DFT results

compound, symmetry, system, theory, remark, result
one V adatom on unsupported graphene with a four-atom hole (a C and its three first neighbours) whose 6 dangling bonds are each passivated by one H, -, where it lands, r2SCAN+rVV10, -, QTAIM charge of V 1.15 e; V magnetic moment (Hirshfeld) 2.72 μ_B; total magnetisation 3 μ_B; nearest-neighbor V–C distance 2.12 Å
zinc-blende GaAs, F-43m, "point defect Sn_As, charge -1, no free-carrier scattering, 1e20 defects/cm³, 300 K, relaxation-time approximation", HSE06 (partly with r2SCAN force constants) + T-matrix and Boltzmann transport, the same calculation in r2SCAN missed its lab check on dopants that give free carriers; the defect's scattering is probably a little low, phonon frequency f_50 at 50% of the accumulated κ_ph 1.6 THz; cutoff phonon mean free path for 50% accumulation of κ_lat 230 nm
Pca2_1 HfO2(001) ferroelectric capacitor with Si-terminated NiSi2(001) electrodes under short-circuit boundary conditions, -, "8 cation planes thick, fluorite-type NiSi2 strained to fit the film, abrupt single-domain model, polarization counted from cubic fluorite", PBEsol with a finer k-mesh on r2SCAN+rVV10 geometries, the same calculation in r2SCAN+rVV10 missed its lab check; the electrode is strained by up to 6.7%; an electrode reconstructed; includes any change in the interface's bonding, switching-induced shift of the electron injection barrier (P away from minus toward the electrode) 0.23 eV
gaseous WF5, -, -, PBE0-D3(BJ), -, dipole moment μ 0.72 D; HOMO energy -6.92 eV; theoretical ε_LUMO − ε_HOMO 3.11 eV; zero-point energy 27.9 kJ mol⁻¹; standard molar entropy at 298 K 373 J/(mol K)
alpha-As2Se3, -, "point defect S_Se, on the 4e site with 2 As neighbours at a mean 2.41 Å", HSE06, -, stable dopant charge state q (the only one) 0.00 e
amorphous SiO2 with 4.1 OH per nm², -, "WCl5 adsorbed on a full inhibitor layer of (dimethylamino)trimethylsilane (bound by SiMe3(NMe2) + H* → SiC3H9* + C2H7N; 2.8 per nm²), less one molecule per cell,, 1.45 nm² cell, gas at 10 Pa", transition-state theory on rev-vdW-DF2//r2SCAN+rVV10, not checked against measurements; one patch of a glass that a learned potential made; the slab has a lower form; with estimated vibrations, "log₁₀ of the equilibrium fractional surface coverage of the undissociated molecule at 400 °C, reactions excluded -8.9"
Au_Ti substitutional defect in amorphous TiSi, -, mean over sites, r2SCAN, not checked against measurements; a learned potential made the glass, substitution energy relative to bulk Au and bulk Ti 1.44 eV
A15 V3As, Pm-3n, r2SCAN structure, LAK + Boltzmann transport with a constant mean free path, the same calculation in r2SCAN missed its lab check, 1/(e·abs(mean R_H)) at 295 K 0.756 ×10²² cm⁻³; Hall mobility μ_H at 295 K per nanometer of mean free path 3.26 cm²/(V s)
B2 adsorbed on Al-terminated θ-CuAl2(001), -, -, optB88-vdW//rev-vdW-DF2, the same calculation in rev-vdW-DF2 missed its lab check, formation energy ΔE_f with respect to gaseous BH3 and H2 -0.83 eV
underdense amorphous InGaZnO4 of density 5.24 g/cm³, -, "O atom (of a hydroxyl; neighbours Ga at 1.87 Å (which has 4 O), Zn at 2.01 Å (5 O); H at 0.968 Å; 0.97 Å from the defect) at interstitial H (charge -1; as a hydroxyl; nearest metals Ga at 2.4 Å, Zn at 2.5 Å, Ga at 2.6 Å, Zn at 2.6 Å and Zn at 3.0 Å)", r2SCAN ΔSCF, "a learned potential made the glass; metals trap two of the electrons, and in HSE06 such forms are almost never as stable as charge +1; includes a lasting rearrangement of the glass; without the cell's charged background, about 0.2 eV higher per unit of positive charge", "O 1s chemical shift in binding energy, referenced to the average of all O sites in the defect-free film 0.96 eV"
"C in an interstice of the coincidence-type interphase boundary between (110)-oriented tetragonal MoSi2 and (0001)-oriented, Ta-terminated WC-type TaN", -, "one solute atom per 0.71 nm², matched at 4:9 surface cells, rotated by 0.1°, TaN strained by 2.8% and 2.5%", RPBE, "not checked against measurements; an idealized interface, with no sites tried inside the TaN", interstitial segregation energy from bulk MoSi2 at the lowest-energy segregation site (negative if exothermic) -3.87 eV
Al adatom on free-standing 1L 1H-MoTe2 with one top-face Te atom exchanged for O, -, where it lands from above, r2SCAN+rVV10, this method missed its lab check, "z − z_mid, with z_mid the mid-plane of the sheet 2.85 Å"
gaseous RhFCl, -, name: chlorofluororhodium, r2SCAN-D4//ωB97X-D3(BJ), "the doublet is spin-contaminated, so the true gap may differ much", electronic spin-state splitting E_doublet − E_quartet 0.21 eV
"layered hexagonal (held flat) AlN with In on 16.7% of the cation sites, with the dopants confined to every second basal plane", -, "stress-free, Al40In8N48 cell", LDA, not checked against measurements, a lattice parameter 3.347 Å; unit-cell dimension along the c axis 4.290 Å
CoSi2, Fm-3m, "cleavage on the (100) plane, fluorite-type structure, with a stepped cut in a cell of 5.31 × 5.31 Å", r2SCAN, not checked against measurements; r2SCAN probably overstates the clean faces' magnetism, relaxed work of separation W_sep for the lowest-energy structure found with r2SCAN (both surfaces combined) 4.93 J/m²
CH3CH(CH2)OH* → CH3C(CH2)OH* + H* on Mo(110), -, -, harmonic transition-state theory on optB88-vdW//rev-vdW-DF2, the same calculation in rev-vdW-DF2 missed its lab check on barriers, "log10 of the forward rate coefficient in s⁻¹ at 200 °C 10.4; log10 of the forward rate coefficient in s⁻¹ at 300 °C 10.8; log10 of the forward rate coefficient in s⁻¹ at 400 °C 11.1; log10 of the reverse rate coefficient in s⁻¹ per surface site at 300 °C, for unit coverages of the reacting species 5.6"